{"formula": "gas-phase reaction MoOF4 + Si(OOH)(OSiH3)3 → Mo(OOSi(OSiH3)3)(OH)F4", "case": "second reactant: a molecular model of a hydroperoxide; surface modeled: silica", "xc": "PBE0-D3(BJ)//ωB97X-D3(BJ)", "remark": "not checked against measurements; the new group bends back onto the metal, which a surface may not allow", "Δ_rH(298 K) [kJ/mol]": 13.1}
{"formula": "Mn-doped SiGe (F-43m, 3.7×10²⁰ cm⁻³, 1.56% of Ge sites substituted)", "case": "ordered alloy, neutral dopants in a periodic supercell, undoped r2SCAN lattice parameters, without SOC", "xc": "TASK on r²SCAN geometries", "remark": "not checked against measurements; its carriers are neither clearly free nor bound; the valence band edge is ill-defined", "mean energy of the majority-spin Mn d level in the valence band above the valence band edge [eV]": -0.11, "bottom of the majority-spin Mn d level in the valence band (above the valence band edge) [eV]": -0.11, "top of the Mn d level in the VB, majority spin, relative to the VBM [eV]": -0.10, "filling of the majority-spin Mn d level in the valence band [%]": 97, "share on Mn of the majority-spin Mn d level in the valence band [%]": 26}
{"formula": "Zr at the Σ5 (210)[001] symmetric tilt grain boundary in fcc Rh", "case": "one solute atom per 0.81 nm²", "xc": "GGA-PBEsol", "remark": "the same calculation in r2SCAN missed its lab check", "lowest segregation energy, referenced to a substitutional site in bulk Rh (negative values favour segregation) [eV]": -0.70}
{"formula": "indium zinc oxide (amorphous, 2 In per 1 Zn)", "case": "In atom (with a share of the trapped electrons; neighbours O at 2.10, 2.10 and 2.14 Å; nearest metal In at 2.84 Å; 1.42 Å from the defect) at an O vacancy (charge 0; the missing O was bonded to 4 In; nearest metals In at 1.4 Å, In at 2.0 Å, In at 2.4 Å, In at 2.8 Å and Zn at 3.7 Å)", "xc": "LAK ΔSCF on r²SCAN geometries", "remark": "not checked against measurements; a learned potential made the glass", "ΔE_B(In 3d) with respect to the pristine-film In average [eV]": 0.11}
{"formula": "freestanding monolayer 2H-MoTe2 with CH3 at the Te site", "xc": "r²SCAN+rVV10 with spin–orbit coupling", "remark": "the same atoms are lower as another defect; such values missed their lab check", "(0/+1) defect level above the top of the valence band [eV]": 0.44, "(0/+1) defect level below the bottom of the conduction band [eV]": 0.60, "Fermi-level position of the +1/0 charge-state transition, with the vacuum level as zero [eV]": -4.51, "(−1/0) defect level above the top of the valence band [eV]": 1.02, "(−1/0) defect level below the bottom of the conduction band [eV]": 0.02, "Fermi-level position of the 0/-1 charge-state transition, with the vacuum level as zero [eV]": -3.93}
{"formula": "gaseous SeMeBr", "case": "name: bromo(methyl)selenium", "xc": "G0W0@ωB97X-D3(BJ)//ωB97X-D3(BJ)", "binding energy of occupied level 1 counted down from the HOMO, degenerate levels counted once [eV]": 8.7, "binding energy of occupied level 2 counted down from the HOMO, degenerate levels counted once [eV]": 10.6, "binding energy of occupied level 3 counted down from the HOMO, degenerate levels counted once [eV]": 11.5, "binding energy of occupied level 4 counted down from the HOMO, degenerate levels counted once [eV]": 12.2, "binding energy of occupied level 5 counted down from the HOMO, degenerate levels counted once [eV]": 13.3, "binding energy of occupied level 6 counted down from the HOMO, degenerate levels counted once [eV]": 15.4}
{"formula": "polar orthorhombic (Pca21) Hf0.5Zr0.5O2 with Sr on 6.25% of the cation sites and compensating vacancies on 3.12% of the O sites", "case": "(001) film at +2% biaxial strain, one quasi-random Hf15Zr15Sr2O62 cell, single domain, axis 1 the long one and 3 along the polarization as counted from fluorite", "xc": "LDA", "remark": "not checked against measurements", "elastic constant C11 [GPa]": 297, "elastic constant C22 [GPa]": 338, "elastic constant C33 [GPa]": 323, "elastic constant C23 [GPa]": 106, "elastic constant C13 [GPa]": 98, "elastic constant C12 [GPa]": 101}
{"formula": "reaction Ni(tmeda)Cl2* → NiCl2* + tmeda* on Ni/Si-terminated NiSi(111) precovered with 2.6 H per nm²", "case": "1.54 nm² cell, tmeda: tetramethylethylenediamine", "xc": "harmonic transition-state theory on r²SCAN+rVV10//rev-vdW-DF2", "remark": "the same calculation in rev-vdW-DF2 missed its lab check on clean surfaces' barriers; the path may rise further; any barrier to entering the layer is left out; only an estimate, as no saddle converged; may be too fast, as any rise to the separated fragments isn't counted; may be bound too weakly, as this method favours another spin", "log10 of the reactive sticking probability at 300 °C, assuming no blocking by the layer": 0.0}
{"formula": "silicon carbide", "sg": "P63mc", "case": "Li_i at the Si core of the vacancy-type Frank partial, 4H polytype, b = 1/4[0001], ξ along ⟨11-20⟩, faulted (0001) plane, lowest-energy core among those searched, 12.3 Å line length per defect", "xc": "r²SCAN", "d_NN(Li) at the dislocation core, q = +1 [angstrom]": 2.12, "Löwdin charge on Li at the dislocation core in charge state +1 [e]": 0.76, "distance from the dislocation core center to the most stable site, q = +1 [angstrom]": 1.1, "ΔV/V (Voronoi) of its most favorable site in the clean core (q = +1) [%]": 12.2}
{"formula": "the reaction Co(tmeda)Cl2(g) + 3 SiH3CH3(g) → CoSi2(s) + tmeda(g) + SiCl2(g) + 3/2 C2H2(g) + 15/2 H2(g)", "case": "tmeda: tetramethylethylenediamine", "xc": "optB88-vdW//rev-vdW-DF2", "remark": "this method missed its lab check, putting depositions too far uphill", "ΔE_rxn (electronic) [eV]": 5.08, "ΔG_rxn (200 °C, each gas at 1 bar) [eV]": 0.22, "ΔG_rxn (300 °C, each gas at 1 bar) [eV]": -0.60, "ΔG_rxn (400 °C, each gas at 1 bar) [eV]": -1.44}
{"formula": "F grain-boundary diffusion in bcc W, Σ9 (114)/[1-10] symmetric tilt boundary", "xc": "GGA-PBEsol", "remark": "the same calculation in r2SCAN missed its lab check", "segregation energy referenced to the solute's lowest-energy site in bulk W (negative values favor segregation) [eV]": -3.26}
{"formula": "ordered Hf0.5Zr0.5O2", "sg": "Pc", "case": "Mg-on-Hf substitution adjacent to a La-on-Hf substitution (Mg_Hf–La_Hf), polar orthorhombic phase, Hf and Zr in alternate (001) planes, charge 0, spin 1/2, about C1 symmetry, nucleus: O with 2 Hf at 2.08 to 2.14 Å, 1 O at 2.15 Å and 1 Zr at 2.22 Å, 2.15 Å from the atom with the most spin", "xc": "DD-PBE0 on HSE06 geometries", "remark": "a lower, rearranged state exists", "isotropic hyperfine parameter a for ¹⁷O [MHz]": -58.5, "electron–nuclear dipolar coupling constant T for ¹⁷O (A∥ = A_iso + 2T) [MHz]": -60.0, "eQV_zz/h at the ¹⁷O nucleus [MHz]": -5.05, "spin density integrated over the atom's Voronoi cell [electrons]": 0.365}
{"formula": "Ar at the Σ7 (321)[-111] symmetric tilt grain boundary in bcc Mo", "case": "one solute atom per 0.93 nm²", "xc": "RPBE", "remark": "the same calculation in r2SCAN missed its lab check", "lowest segregation energy, referenced to a substitutional site in bulk Mo (negative values favour segregation) [eV]": -2.01}
{"formula": "bare Cu(110)", "case": "ordered monolayer of the phosphonic acid C12H27O3P (R-PO(OH)2 → RPO3H* + ½ H2, R = dodecyl), 4.46 molecules per nm², 2 per cell", "xc": "rev-vdW-DF2", "remark": "not checked against measurements", "bare-substrate work function [eV]": 4.72}
{"formula": "clean α-Al2O3(1-102) surface", "case": "surface Al atom (bonded to 5 O, and to Cl of the adsorbate; 0.3 Å below the adsorbate-free surface's top heavy atom) beside intact adsorbed SiMe3Cl, adsorption density 0.82 nm⁻²", "xc": "r²SCAN+rVV10", "remark": "at best metastable, as a reacted form is lower", "minimum Al–O bond length [angstrom]": 1.79, "longest Al–O bond length [angstrom]": 2.01, "r(Al_surf–Cl_ads) [angstrom]": 2.49}
{"formula": "bare AlN(10-10)", "case": "band of the symmetric Si-C stretch of CH3 bonded to Si (mixed with the Al-N stretch of N bonded to three Al and Si; skeletal bend at Al bonded to four N; the higher in wavenumber of 2 such; one mode per cell) at the reacting site after the step SiMe3(NMe2) → SiMe3* + NMe2*, 0.9 nm² cell", "xc": "r²SCAN+rVV10", "remark": "the product may have lower forms", "average length of the bonds undergoing the stretching vibration [angstrom]": 1.867, "interatomic force constant along the bond axis, from the Cartesian Hessian [eV/Å²]": 14.5}